Computed values

NbIr3 [Pm-3m], Pd substituting for Ir, 1 in 24 by GGA-PBEsol → substitution energy 0.51 eV
K4Na2AsBi [P-6m2], Se substituting for Bi, 1 in 4 by mBEEF (remark: doubtful: it includes the strain energy of another functional's geometry) → substitution energy -1.19 eV
Cu3Sn [I4/mmm], Au substituting for Cu (site 2 of 2), 1 in 24 by r2SCAN+rVV10 → substitution energy 0.05 eV
ordered Cd0.4Zn0.6O [Imm2], Ag(Cd) center, 1 out of 6 by PBEsol+D3 (remark: doubtful: it includes the strain energy of another functional's geometry) → substitution energy 2.36 eV
Sc2SbS [R-3m], Te(S) center, 1 out of 7 by SevenNet-0 (machine-learned potential) → substitution energy 1.26 eV
rhombohedral BaBiO3 [R-3], Li(Bi) center (site 1 of 2), 1 out of 6 by r²SCAN → substitution energy -0.10 eV
A15 Ta3Au, Pt(Ta) center, 1 out of 24 by OFR2 (remark: doubtful: it includes the strain energy of another functional's geometry) → substitution energy -0.88 eV
Ca3TeO6 [P21/c], As(O) center (site 2 of 3), 1 out of 24 by r2SCAN+D4 (remark: doubtful: it includes the strain energy of another functional's geometry) → substitution energy 7.23 eV
FrLiZnPo2 [I-4m2], S(Po) center, 1 out of 10 by PET-MAD-S 1.6 (machine-learned potential) → substitution energy -0.94 eV
tetragonal SrCuO2, Pb(Sr) center, 1 out of 8 by r2SCAN-L (remark: doubtful: it includes the strain energy of another functional's geometry) → substitution energy 4.02 eV
Sc2Rh5ZnB2 [P4/mbm], N(B) center, 1 out of 8 by r2SCAN+SOC (remark: doubtful: it includes the strain energy of another functional's geometry) → substitution energy 2.56 eV
rhombohedral Ba2BiTaO6, Sn(Ta) center, 1 out of 4 by r²SCAN → substitution energy 6.10 eV
Ta4Mo5 [I4/mmm], Zr(Ta) center, 1 out of 12 by HSE → substitution energy 0.84 eV
YAlO3 [Pnma], Ta(Y) center, 1 out of 8 by SevenNet-0 (machine-learned potential) → substitution energy 5.43 eV
Na2GeSe3 [P21/c], S substituting for Se (site 2 of 3), 1 in 12 by GGA-PBEsol → substitution energy -0.19 eV
cubic Laves phase YbAl2, Ni(Al) center, 1 out of 16 by HSE (remark: doubtful: it includes the strain energy of another functional's geometry) → substitution energy 0.04 eV
A15 Nb3Ge [Pm-3n], Pt(Ge) center, 1 out of 8 by PET-OMAD-S (machine-learned potential) → substitution energy -0.26 eV
In4GaAl3N8 [Pm], Cd substituting for In (site 2 of 4), 1 in 8 by GGA-PBEsol → substitution energy 2.10 eV
Ti8C4N3O [R-3m], Cl substituting for C (site 1 of 2), 1 in 8 by r²SCAN → substitution energy 3.18 eV
HfTi3O8 [Immm], N substituting for O (site 2 of 3), 1 in 32 by optB88-vdW (remark: doubtful: it includes the strain energy of another functional's geometry) → substitution energy 4.80 eV
Ta3WCu4Al4 [Cm], Hf(Ta) center (next to 7 Al, 5 Cu, 1 Ta and 3 W), 1 out of 9 by GGA-PBEsol → substitution energy -0.23 eV
Ti3IrCo2 [P4/mmm], Pd(Co) center, 1 out of 8 by GGA-PBEsol (remark: doubtful) → substitution energy -0.02 eV
Li2CaMgCl6 [R3], Cu(Ca) center, 1 out of 4 by r²SCAN (remark: doubtful: the run may have ended in a false, metastable or unconverged electronic or spin state) → substitution energy 6.76 eV
ZrCo2Zn [P4/mmm], Mg(Zn) center, 1 out of 8 by HSE → substitution energy 0.30 eV